{"formula": "an isolated pair of neutral S and Mo atoms", "case": "lowest electronic state found, relative to the separate atoms", "xc": "scalar-relativistic PBE0", "remark": "not checked against measurements", "pair potential V(r) at r = 1.8 Å [eV]": -1.700, "pair potential V(r) at r = 2 Å [eV]": -3.435}